crystal  symmetry  theory  V/N [A^3/atom]
tetragonal ScSi2NbO8  I-4m2, tetragonal  DFT-PBEsol  10.4